Simulation summary

1. silicon, In–vacancy defect pair (In_Si–V_Si), in its lowest form at each charge: HSE06 hybrid DFT ΔE^f (q = 0, hydrostatic, ΔV/V0 = -1.5%) -118 meV, ΔE^f (q = 0, hydrostatic, ΔV/V0 = +1.5%) 102 meV, ΔEf at -2% biaxial strain in the (001) plane, lowest-energy defect orientation, q = 0 -304 meV, ΔEf at +2% biaxial strain in the (001) plane, lowest-energy defect orientation, q = 0 98 meV, change in defect formation energy at -1% strain under uniaxial stress along [110] for charge state 0, most favorable orientation -117 meV, change in defect formation energy at +1% strain under uniaxial stress along [110] for charge state 0, most favorable orientation -46 meV
2. rearranged OH-bearing amorphous InGaZnO4 surface at an adsorbed HF coverage of 6.9 nm⁻², 1.16 nm² cell: r2SCAN+rVV10 (remark: a rebuilt layer, which a real surface needn't reach; one patch of a glass that a learned potential made) average Bader charge, before surface modification, on surface Ga atoms that receive 1 added F 1.95 e, mean atoms-in-molecules (AIM) Bader charge after the modification for surface Ga having 1 added F in its coordination shell 2.02 e, initial mean bond distance to back-bonded O neighbors, intact bonds, for surface Ga that takes up 1 added F 1.861 Å, final mean length of surviving Ga–O back bonds at surface Ga coordinated by 1 added F 1.882 Å
3. hexagonal lanthana (P-3m1), Al–H defect pair (Al_La–H_i), in its lowest form at each charge: HSE06 hybrid DFT (remark: not checked against measurements) trap level Et − Ev (1+/1-) 3.60 eV, pressure dependence of the (+1/-1) level above EV, d(ET − EV)/dP 2 meV/GPa, pressure derivative of the (+1/-1) level depth below the conduction-band minimum 3 meV/GPa
4. clean TiN(100) surface, MoOCl4 adsorbed, 1.16 nm² cell: RPBE//r2SCAN+rVV10 (remark: not checked against measurements; the adsorbed molecule has a nearly broken bond) adsorption energy of the intact molecule, negative when bound -3.34 eV
5. Ag at the Σ17 (410)[001] symmetric tilt grain boundary in fcc Cu, 1.26 solute atoms per nm²: r2SCAN meta-GGA (remark: this method missed its lab check) solute segregation energy from its most stable site in bulk Cu to the most favourable segregation site (negative for exothermic segregation) -0.87 eV
6. SiO2 (amorphous, densified), one H2 molecule, at one cell's lowest site, centred 2.7 Å from the nearest atom of the undisturbed glass, closest contact H to O 2.47 Å: rev-vdW-DF2 on r2SCAN+rVV10 geometries (remark: not checked against measurements; the glass is a bond-switching model) solution energy E_sol (gas-phase reference, negative = bound) -0.08 eV
7. silicon nitride, N recoil, β-Si3N4 structure, on a threefold axis, bonded to 3 Si, 182-atom cell at 0 K, kicked about 3° off [11-20], 22° from pointing at a bonded neighbour, on a line that passes 0.2 Å from the N atom 4.8 Å ahead, one trajectory after a recoil of 32.6 eV: r2SCAN molecular dynamics number of surviving N vacancies 1, number of surviving Si vacancies 0.00, total number of atoms left in interstitial, off-lattice or antisite positions 1, number of same-species replacements 1, distance between the initial and final positions of the primary knock-on atom (PKA) 2.4 Å
8. Al(CH3)2F* → Al(CH3)2* + F* on W(110): rev-vdW-DF2 (remark: this method puts whole depositions too far uphill; a bond is so stretched that an adsorbate may be little more than its pieces) reaction energy with each species adsorbed separately 0.60 eV
9. N_Se in freestanding 1L WSe2 (2H phase, biaxial strain ε = +4%): r2SCAN+rVV10+SOC (remark: such values missed their lab check) trap level Et − Ev (1+/0) -0.17 eV, trap depth Ec − Et (1+/0) 1.14 eV, charge-state transition energy E(+1/0) on the absolute vacuum scale -5.44 eV, trap level Et − Ev (0/1-) 0.63 eV, trap depth Ec − Et (0/1-) 0.33 eV, charge-state transition energy E(0/-1) on the absolute vacuum scale -4.63 eV
10. copper(I) oxide (Pn-3m), B dopant on an O site: HSE06 hybrid DFT (remark: spin-orbit coupling matters here, and is left out) trap level Et − Ev (1+/0) 0.86 eV, trap depth Ec − Et (1+/0) 1.17 eV, trap level Et − Ev (0/1-) 1.30 eV, trap depth Ec − Et (0/1-) 0.73 eV
11. Mn impurity at the bcc-Mo Σ11(113)[1-10] STGB, substituting on the most compressed Mo site, one solute atom per 0.99 nm²: r2SCAN meta-GGA (remark: this method missed its lab check) solute binding energy relative to a substitutional site in bulk Mo, negative if bound -0.69 eV
12. Co(0001) with 4.8 Br per nm² on its terrace, etch step *CoBr + *Br → CoBr2(g) (the Co is an adatom, and takes Br from the terrace), 0.84 nm² cell: r2SCAN+rVV10 (remark: not checked against measurements) reaction energy to the adsorbed product in its lowest form found -0.17 eV
13. m-hafnia, C–H defect pair (C_O–H_i), charge +3, at a 3-fold site of O, C1 symmetry, local vibrational mode: the 2nd highest of 5, a bend or wag of H across its bond to C: RPBE at r2SCAN's lattice harmonic frequency ω 1253 cm^-1
14. gaseous MnBr3⁺, sextet, rearranged, cation of: manganese tribromide: ωB97X-D3(BJ) charge on the Mn atom from Hirshfeld population analysis (HPA) 0.55 e, least positive Hirshfeld charge at a single Br center -0.11 e, maximum Hirshfeld partial charge among the Br atoms 0.28 e, net Hirshfeld spin population at the Mn site 4.70, minimum Br atomic spin population (Hirshfeld) 0.06, most positive spin population of an individual bromine atom from Hirshfeld analysis 0.18
15. conversion of Si(NH2)3(N(SiH3)2) and H2O2 into Si(NH2)3(OOH) and SiH3(NHSiH3) in water, undissociated molecules at 1 mol/L in pure water, no explicit solvent: ωB97M-V/C-PCM//B3LYP-D4 (remark: checked against only a few measurements) Gibbs free energy of reaction at 25 °C -28.6 kJ mol⁻¹
16. cubic rocksalt (B1) GaN with 50% scandium substitution on the cation sublattice, stress-free, one quasi-random Ga24Sc24N48 cell: DFT (PBEsol) a 4.358 Å
17. thermal (plasma-free) ALD of Rh on Rh(111), RhCl3 + CH3CH2OH chemistry, doses: 10 Pa for 2 s then 100 Pa for 10 s, with 5 s purges: a mean-field microkinetic model on RPBE//rev-vdW-DF2 (worse than guessing on published processes) (remark: this model missed its lab check; no growth of Rh; that may be false, as this functional puts deposition too far uphill) net Rh deposition per ALD cycle at 100 °C 0.0095 atoms/nm²
18. wz-GaN with a cation-site Sc concentration of 16.7%, (0001) film at -1% biaxial strain, one quasi-random Ga40Sc8N48 cell: r2SCAN+rVV10 (remark: not checked against measurements) longitudinal sound velocity v33^D 7.77 km s⁻¹
19. AuGeNa (Imm2), r2SCAN structure, axes a < b < c: r2SCAN meta-GGA product of bulk resistivity and electron mean free path for current along a, with constant mean free path 12.9 ×10⁻¹⁶ Ω m², (ρ₀λ)_b, constant mean free path 37.1 ×10⁻¹⁶ Ω m², ρλ along the c axis at constant λ 18.9 ×10⁻¹⁶ Ω m², ρ×λ figure of merit (constant mean free path, from the isotropic average of the conductivity tensor) 19.0 ×10⁻¹⁶ Ω m²
20. MgO (Fm-3m), interstitial H next to interstitial H, charge -1, spin 1/2, about D2h symmetry, nucleus: H with 1 H at 1.21 Å and 4 Mg at 1.76 to 2.04 Å, part of the defect and with the most spin, mean of 2 alike: PBEsol on HSE06 geometries (remark: this charge is never the stable one) ¹H Fermi contact coupling 543 MHz, ¹H anisotropic hyperfine constant b (A∥ = a + 2b) 3.64 MHz, spin density integrated over the atom's Voronoi cell 0.308 electrons
21. platinum (111) surface, bare before adsorption, with 7.5 × 10¹⁴ I atoms/cm² adsorbed, removal of one surface atom as PtI4(g), 0.80 nm² cell: rev-vdW-DF2//r2SCAN+rVV10 (remark: not checked against measurements; a rebuilt layer, which a real surface needn't reach; an upper bound) energy required for removal at the least strongly held site found, any ligands being taken from the surface 4.96 eV
22. α-aluminum oxide (R-3c), diffusion of O-site Cl via O vacancies, path: the lowest for long-range travel within one plane, charge +1: HSE06 hybrid DFT (remark: a rival form or path lies close; not checked against measurements) migration volume (positive if pressure raises the barrier) 4.9 Å3, dE_m/dε for in-plane biaxial strain, (001) plane (ε > 0 in tension) -186 meV/%, (∂Em/∂ε)_min over orientations, uniaxial stress along [100], tension positive -115 meV/%, largest (most positive) strain coefficient of the migration energy among orientations, under uniaxial tension along [100] -38 meV/%
23. amorphous phase of Y2Si2O7, reaction Si-O + H2O → Si-OH + H-O of one molecule with one Si-O bond, at one 1.64 Å bond picked as typical, with the attacked Si bonded to 4 O, and the leaving O to 1 Si and 2 Y at angles of 97° and 124° to the bond: rev-vdW-DF2 on r2SCAN+rVV10 geometries (remark: not checked against measurements; a learned potential made the glass; other bonds change too; the search is unsure in glasses with a metal) insertion energy of the intact molecule from the gas phase to a site beside the bond in the empty glass 0.17 eV
24. Ir/Ir(110), single adatom: transition-state theory on RPBE with PBEsol's prefactor (remark: the same calculation in r2SCAN+rVV10 missed its lab check on barriers) site-to-site jump frequency per path along the easiest direction at 25 °C 0.00013 s⁻¹, site-to-site jump frequency per path along the easiest direction at 100 °C 0.21 s⁻¹, site-to-site jump frequency per path along the easiest direction at 250 °C 910 s⁻¹, site-to-site jump frequency per path along the easiest direction at 400 °C 94000 s⁻¹
25. molybdenum disilicide (I4/mmm), Sn dopant on a Si site: r2SCAN + defect scattering theory (remark: not checked against measurements; only the initial slope, as a whole at.% may add far less; may not be converged with the cell's size) isotropic average of the dilute-limit defect resistivity per at.% 1.69 μΩ cm per at.%, specific residual resistivity along the a axis (dilute limit) 1.24 μΩ cm per at.%, c-axis residual resistivity per atomic percent in the dilute limit 2.59 μΩ cm per at.%
26. gallium nitride, Sb dopant on a Ga site, charge +2: r2SCAN meta-GGA minimum principal value of the onsite force-constant tensor Φii of the antimony atom 30.2 eV/Å², middle eigenvalue of the on-site force-constant matrix of Sb 32.6 eV/Å², Sb self-force constant along the stiffest principal axis 32.6 eV/Å²
27. c-boron nitride, vacancy–H defect pair (V_B–H_i), charge -2: r2SCAN meta-GGA (remark: such values missed their lab check) initial-state shift in N 1s core-electron binding energy (ΔCEBE) from its perfect-crystal value, for a single atom 1.4 Å from the defect center -1.46 eV, initial-state EB(defective) − EB(pristine) for N 1s, averaged over 3 atoms 1.8 Å from the defect center -3.61 eV
28. zinc selenide, Ni dopant on a Zn site: HSE06 hybrid DFT (remark: less sure for a partly filled d or f shell; the host's gap may be too narrow; this method missed its lab check) trap level Et − Ev (0/1-) 1.80 eV, trap depth Ec − Et (0/1-) 0.62 eV [lab value: ZnSe (F-43m): defect level above the valence band 1.85 eV (for Ni, single acceptor (0/-))]
29. In2O3 (space group Ia-3) with 6.25% of the In atoms replaced by W (1.9×10²¹ cm⁻³), periodic array of neutral dopants, site beside 6 O, at the undoped r2SCAN lattice, site symmetry 2, no spin-orbit coupling: HSE06 on r2SCAN geometries (remark: not checked against measurements; another form is close in energy, and other methods may prefer it) EF relative to the CB edge 1.700 eV
30. 4H-silicon carbide, Si vacancy, in its lowest form at each charge: HSE06 hybrid DFT (remark: not checked against measurements) min eig(Pij), elastic dipole tensor, q = -2, EF − E_VBM = 0 (positive for expansion) 0.6 eV, second-largest principal value of the elastic dipole tensor Pij at q = -2 with the Fermi level at the valence band edge (positive sign for expansion) 0.6 eV, elastic dipole tensor, max. principal value (q = -2, EF at VBM, > 0 for expansion) 14.4 eV
31. substitutional fluorine impurity (F_O) in amorphous In-Ga-Zn-O of composition In:Ga:Zn = 3:2:1, charge +1, as a fluoride ion, with F bonded to Ga at 1.91 Å, In at 2.21 Å: r2SCAN meta-GGA (remark: a learned potential made the glass) highest local vibrational mode frequency of the defect (harmonic, frozen host) 435 cm^-1, Bader effective charge of that F -0.80 e
32. zinc-blende GeSi, vanadium dopant on a Ge site, ordered model, charge -1, 2 unpaired electrons, no free-carrier scattering, 1e20 defects/cm³, 300 K, relaxation-time approximation: r2SCAN + T-matrix and Boltzmann transport (remark: this method missed its lab check on dopants that give free carriers; leaves out scattering by the defect's spin or reorientation; the real, disordered material conducts heat much less well) upper cutoff frequency for 50% of the cumulative phonon thermal conductivity 1.7 THz, phonon mean free path at 50% cumulative thermal conductivity 580 nm